Within DFT (r2SCAN), SrHfZn₄ [P6/mmm] is found to have a plasma energy ħω_p of 3.90 eV, a Fermi velocity v_F (rms) of 5.61 ×10⁵ m/s, a resistivity–mean free path product (ρλ) of 19.0 ×10⁻¹⁶ Ω m², a smallest intraband plasma frequency of 2.08 eV, a maximum plasma frequency of 4.54 eV and a ρλ product along the best axis of 14.4 ×10⁻¹⁶ Ω m². Within DFT (r2SCAN), Hf₅Rh₆Pd [Immm] is found to have a plasma energy ħω_p of 3.46 eV, a Fermi velocity v_F (rms) of 4.17 ×10⁵ m/s, a resistivity–mean free path product (ρλ) of 18.1 ×10⁻¹⁶ Ω m², a smallest intraband plasma frequency of 2.90 eV, a maximum plasma frequency of 4.35 eV and a ρλ product along the best axis of 11.7 ×10⁻¹⁶ Ω m². RhCuZnIn [F-43m] was studied in DFT (r2SCAN), where its plasma energy ħω_p equals 7.56 eV, its Fermi velocity v_F (rms) equals 9.13 ×10⁵ m/s and its resistivity–mean free path product (ρλ) equals 8.08 ×10⁻¹⁶ Ω m². Within r2SCAN+rVV10, Cr₂TaSe₆ [C2/m] is found to have a plasma energy ħω_p of 1.96 eV, a Fermi velocity v_F (rms) of 3.12 ×10⁵ m/s, a resistivity–mean free path product (ρλ) of 43.3 ×10⁻¹⁶ Ω m², a smallest intraband plasma frequency of 1.13 eV, a maximum plasma frequency of 2.52 eV and a ρλ product along the best axis of 26.5 ×10⁻¹⁶ Ω m². Within DFT (r2SCAN), MnP-type PtGe [Pnma] is found to have a plasma energy ħω_p of 4.51 eV, a Fermi velocity v_F (rms) of 7.34 ×10⁵ m/s, a resistivity–mean free path product (ρλ) of 18.6 ×10⁻¹⁶ Ω m², a smallest intraband plasma frequency of 4.23 eV, a maximum plasma frequency of 4.90 eV and a ρλ product along the best axis of 16.5 ×10⁻¹⁶ Ω m². Sc₂PtZn [Fm3̄m] was studied in DFT (r2SCAN), where its plasma energy ħω_p equals 4.61 eV, its Fermi velocity v_F (rms) equals 5.41 ×10⁵ m/s and its resistivity–mean free path product (ρλ) equals 13.1 ×10⁻¹⁶ Ω m². CaZn₂GaSi [I4̄m2] was studied in DFT (r2SCAN), where its plasma energy ħω_p equals 5.51 eV, its Fermi velocity v_F (rms) equals 10.2 ×10⁵ m/s, its resistivity–mean free path product (ρλ) equals 18.5 ×10⁻¹⁶ Ω m², its smallest intraband plasma frequency equals 2.12 eV, its maximum plasma frequency equals 6.58 eV and its ρλ product along the best axis equals 13.3 ×10⁻¹⁶ Ω m². Within r2SCAN+rVV10, LaAtBr [Cmcm] is found to have a plasma energy ħω_p of 2.42 eV, a Fermi velocity v_F (rms) of 4.84 ×10⁵ m/s, a resistivity–mean free path product (ρλ) of 41.2 ×10⁻¹⁶ Ω m², a smallest intraband plasma frequency of 0.37 eV, a maximum plasma frequency of 3.00 eV and a ρλ product along the best axis of 26.8 ×10⁻¹⁶ Ω m². Y₃Cu₄P₄O₂ [I4/mmm] was studied in DFT (r2SCAN), where its plasma energy ħω_p equals 2.83 eV, its Fermi velocity v_F (rms) equals 5.21 ×10⁵ m/s, its resistivity–mean free path product (ρλ) equals 35.6 ×10⁻¹⁶ Ω m², its smallest intraband plasma frequency equals 0.68 eV, its maximum plasma frequency equals 3.43 eV and its ρλ product along the best axis equals 24.6 ×10⁻¹⁶ Ω m². Within DFT (r2SCAN), Ni₂PtAl₃ [P3̄m1] is found to have a plasma energy ħω_p of 6.58 eV, a Fermi velocity v_F (rms) of 7.44 ×10⁵ m/s, a resistivity–mean free path product (ρλ) of 8.74 ×10⁻¹⁶ Ω m², a smallest intraband plasma frequency of 6.40 eV, a maximum plasma frequency of 6.66 eV and a ρλ product along the best axis of 8.56 ×10⁻¹⁶ Ω m². Within r2SCAN+rVV10, LaAs2 [Cmce] is found to have a plasma energy ħω_p of 4.56 eV, a Fermi velocity v_F (rms) of 7.23 ×10⁵ m/s, a resistivity–mean free path product (ρλ) of 22.5 ×10⁻¹⁶ Ω m², a smallest intraband plasma frequency of 0.75 eV, a maximum plasma frequency of 6.12 eV and a ρλ product along the best axis of 12.0 ×10⁻¹⁶ Ω m². ErCuGe [P6₃mc] was studied in DFT (r2SCAN), where its plasma energy ħω_p equals 2.02 eV, its Fermi velocity v_F (rms) equals 4.89 ×10⁵ m/s, its resistivity–mean free path product (ρλ) equals 64.7 ×10⁻¹⁶ Ω m², its smallest intraband plasma frequency equals 1.30 eV, its maximum plasma frequency equals 2.29 eV and its ρλ product along the best axis equals 51.5 ×10⁻¹⁶ Ω m². TiTaRh₂ [P4/mmm] was studied in DFT (r2SCAN), where its plasma energy ħω_p equals 4.46 eV, its Fermi velocity v_F (rms) equals 5.37 ×10⁵ m/s, its resistivity–mean free path product (ρλ) equals 15.1 ×10⁻¹⁶ Ω m², its smallest intraband plasma frequency equals 2.89 eV, its maximum plasma frequency equals 5.07 eV and its ρλ product along the best axis equals 12.3 ×10⁻¹⁶ Ω m². RhPt [I41/amd] was studied in DFT (r2SCAN), where its plasma energy ħω_p equals 7.83 eV, its Fermi velocity v_F (rms) equals 4.61 ×10⁵ m/s, its resistivity–mean free path product (ρλ) equals 4.06 ×10⁻¹⁶ Ω m², its smallest intraband plasma frequency equals 7.08 eV, its maximum plasma frequency equals 8.17 eV and its ρλ product along the best axis equals 3.80 ×10⁻¹⁶ Ω m². Sc₂AlN [P6₃/mmc] was studied in DFT (r2SCAN), where its plasma energy ħω_p equals 4.16 eV, its Fermi velocity v_F (rms) equals 4.42 ×10⁵ m/s, its resistivity–mean free path product (ρλ) equals 13.5 ×10⁻¹⁶ Ω m², its smallest intraband plasma frequency equals 2.02 eV, its maximum plasma frequency equals 4.89 eV and its ρλ product along the best axis equals 9.90 ×10⁻¹⁶ Ω m². Within DFT (r2SCAN), TiV₄Si₃ [I4/mcm] is found to have a plasma energy ħω_p of 2.44 eV, a Fermi velocity v_F (rms) of 2.08 ×10⁵ m/s, a resistivity–mean free path product (ρλ) of 18.7 ×10⁻¹⁶ Ω m², a smallest intraband plasma frequency of 1.90 eV, a maximum plasma frequency of 3.26 eV and a ρλ product along the best axis of 11.9 ×10⁻¹⁶ Ω m². TmPdGa [Pnma] was studied in DFT (r2SCAN), where its plasma energy ħω_p equals 4.22 eV, its Fermi velocity v_F (rms) equals 5.06 ×10⁵ m/s, its resistivity–mean free path product (ρλ) equals 14.7 ×10⁻¹⁶ Ω m², its smallest intraband plasma frequency equals 3.35 eV, its maximum plasma frequency equals 4.68 eV and its ρλ product along the best axis equals 11.9 ×10⁻¹⁶ Ω m². MgZr₂Al [P4/mmm] was studied in DFT (r2SCAN), where its plasma energy ħω_p equals 3.71 eV, its Fermi velocity v_F (rms) equals 4.25 ×10⁵ m/s, its resistivity–mean free path product (ρλ) equals 16.2 ×10⁻¹⁶ Ω m², its smallest intraband plasma frequency equals 2.06 eV, its maximum plasma frequency equals 4.31 eV and its ρλ product along the best axis equals 12.4 ×10⁻¹⁶ Ω m². LaTiSb3 [Pbcm] was studied in r2SCAN+rVV10, where its plasma energy ħω_p equals 3.35 eV, its Fermi velocity v_F (rms) equals 5.25 ×10⁵ m/s, its resistivity–mean free path product (ρλ) equals 26.0 ×10⁻¹⁶ Ω m², its smallest intraband plasma frequency equals 1.18 eV, its maximum plasma frequency equals 4.07 eV and its ρλ product along the best axis equals 18.4 ×10⁻¹⁶ Ω m². Er₂Mg₃Ru [P4/mmm] was studied in DFT (r2SCAN), where its plasma energy ħω_p equals 4.85 eV, its Fermi velocity v_F (rms) equals 7.19 ×10⁵ m/s, its resistivity–mean free path product (ρλ) equals 16.0 ×10⁻¹⁶ Ω m², its smallest intraband plasma frequency equals 4.80 eV, its maximum plasma frequency equals 4.96 eV and its ρλ product along the best axis equals 14.3 ×10⁻¹⁶ Ω m². Within DFT (r2SCAN), V₂Cr₃Ge [P6₃/mmc] is found to have a plasma energy ħω_p of 2.40 eV, a Fermi velocity v_F (rms) of 2.76 ×10⁵ m/s, a resistivity–mean free path product (ρλ) of 24.6 ×10⁻¹⁶ Ω m², a smallest intraband plasma frequency of 2.36 eV, a maximum plasma frequency of 2.42 eV and a ρλ product along the best axis of 24.4 ×10⁻¹⁶ Ω m². Within DFT (r2SCAN), MgGaAl [Pnma] is found to have a plasma energy ħω_p of 5.12 eV, a Fermi velocity v_F (rms) of 8.26 ×10⁵ m/s, a resistivity–mean free path product (ρλ) of 16.3 ×10⁻¹⁶ Ω m², a smallest intraband plasma frequency of 4.10 eV, a maximum plasma frequency of 6.34 eV and a ρλ product along the best axis of 11.0 ×10⁻¹⁶ Ω m². Within DFT (r2SCAN), Ag₄AuGa₄ [I4/mmm] is found to have a plasma energy ħω_p of 6.34 eV, a Fermi velocity v_F (rms) of 9.40 ×10⁵ m/s, a resistivity–mean free path product (ρλ) of 12.1 ×10⁻¹⁶ Ω m², a smallest intraband plasma frequency of 5.91 eV, a maximum plasma frequency of 7.12 eV and a ρλ product along the best axis of 10.1 ×10⁻¹⁶ Ω m². Within DFT (r2SCAN), La₃Ru₂Ga₃ [C2/m] is found to have a plasma energy ħω_p of 2.91 eV, a Fermi velocity v_F (rms) of 3.81 ×10⁵ m/s, a resistivity–mean free path product (ρλ) of 23.4 ×10⁻¹⁶ Ω m², a smallest intraband plasma frequency of 2.26 eV, a maximum plasma frequency of 3.46 eV and a ρλ product along the best axis of 17.0 ×10⁻¹⁶ Ω m².